Simulation summary

Within PBEsol, Sm replacing Ce (Sm_Ce) in cubic Ce1 Mn1 Ni4 [F-43m] (1 in 4) is found to have a substitution energy E_sub of 0.88 eV.
O replacing N (O_N) (next to 2 Hf, 2 Ti and 2 Zr) in orthorhombic Hf1 N2 Ti1 Zr2 [Amm2] (1 in 8) was studied in MACE-MPA-0 (machine-learned potential), where its substitution energy E_sub equals -1.58 eV.
Within MACE-MPA-0 (machine-learned potential), Ge replacing In (Ge_In) in monoclinic Al3 In2 P5 [C2] (1 in 6) is found to have a substitution energy E_sub of 0.96 eV.
Within r²SCAN+D3(BJ), Ga replacing Ge (Ga_Ge) in orthorhombic Ag2 Ge1 Si1 Te4 [Fmm2] (1 in 4) is found to have a substitution energy E_sub of -0.43 eV.